compound & case & theory & remark & result \\
\hline
Ir(Me-amd)(CO)$_{2}$* → Ir(CH$_{3}$NC(CH$_{3}$)NCH$_{2}$)(CO)$_{2}$* + H* on Ir(111) with 5.0 C$_{2}$H$_{5}$ nm⁻² preadsorbed & 1.61 nm² cell, Me-amd: N,N'-dimethylacetamidinate & harmonic transition-state theory on r2SCAN+rVV10//rev-vdW-DF2 & the same calculation in rev-vdW-DF2 missed its lab check on clean surfaces' barriers; may be too fast, as any rise to the separated fragments isn't counted & lg(k$_{fwd}$/s⁻¹) at 200 °C 3.9; lg(k$_{fwd}$/s⁻¹) at 300 °C 5.6; lg(k$_{fwd}$/s⁻¹) at 400 °C 6.9; log10 of the reactive sticking coefficient at 300 °C, neglecting site blocking by the layer 0.0 \\
reaction Ru(Me-amd)2(CO)2* → Ru(Me-amd)(CO)2* + Me-amd* on Ru(10-15) precovered with 1.8 Me-amd per nm² & 1.69 nm² cell, Me-amd: N,N'-dimethylacetamidinate & harmonic transition-state theory on r2SCAN+rVV10//rev-vdW-DF2 & the same calculation in rev-vdW-DF2 missed its lab check on clean surfaces' barriers; the barrier may be far too high, as the path may not begin at the reactant's lowest pose; may be too fast, as any rise to the separated fragments isn't counted & lg(k$_{fwd}$/s⁻¹) at 200 °C 8.7; lg(k$_{fwd}$/s⁻¹) at 300 °C 9.7; lg(k$_{fwd}$/s⁻¹) at 400 °C 10.4; log10 of the reactive sticking coefficient at 300 °C, neglecting site blocking by the layer 0.0 \\
N$_{2}$H$_{4}$(a) → NH$_{2}$NH(a) + H(a) on the Rh(100) facet & - & harmonic transition-state theory on r2SCAN+rVV10//rev-vdW-DF2 & the same calculation in rev-vdW-DF2 missed its lab check on barriers & lg(k$_{fwd}$/s⁻¹) at 200 °C 6.6; lg(k$_{fwd}$/s⁻¹) at 300 °C 7.7; lg(k$_{fwd}$/s⁻¹) at 400 °C 8.5; log₁₀(k_−1/s⁻¹), reverse step, per site with θ = 1 for each reacting adsorbate, T = 300 °C 2.3; log10 of the reactive uptake coefficient per gas-surface collision at T = 300 °C 0.0 \\
N$_{2}$H$_{4}$* → 2 NH$_{2}$* on C$_{6}$H$_{6}$-precovered Mo(110) (1.7 C$_{6}$H$_{6}$/nm²) & supercell area of 1.75 nm² & harmonic transition-state theory on RPBE//rev-vdW-DF2 & - & lg(k$_{fwd}$/s⁻¹) at 200 °C 11.6; lg(k$_{fwd}$/s⁻¹) at 300 °C 11.9; lg(k$_{fwd}$/s⁻¹) at 400 °C 12.2; log₁₀(k_−1/s⁻¹), reverse step, per site with θ = 1 for each reacting adsorbate, T = 300 °C -11.1 \\
elementary step CH$_{3}$NC(CH$_{3}$)NCH$_{2}$* + * → CH$_{3}$NC(CH$_{3}$)NCH* + H* on NiAl(100) with Al termination & - & harmonic transition-state theory on RPBE//rev-vdW-DF2 & - & lg(k$_{fwd}$/s⁻¹) at 200 °C 0.2; lg(k$_{fwd}$/s⁻¹) at 300 °C 2.4; lg(k$_{fwd}$/s⁻¹) at 400 °C 3.9; log₁₀(k_−1/s⁻¹), reverse step, per site with θ = 1 for each reacting adsorbate, T = 300 °C 4.5; log10 of the reactive uptake coefficient per gas-surface collision at T = 300 °C 0.0 \\